Calculations on ordered Ba0.5Sr0.5N3Cl (Pm) with B3LYP+SOC yield a shear modulus (Hill average) of 17.88 GPa, a Young's modulus (Hill average) of 45.97 GPa, a highest zone-centre vibration of the computed cell of 2148 cm⁻¹, an energy of mixing from BaN3Cl and SrN3Cl in the P21/m structure of 5.925 meV/atom, a Poisson's ratio (Hill average) of 0.285 and a longitudinal speed of sound in a polycrystal of 4.258 km/s.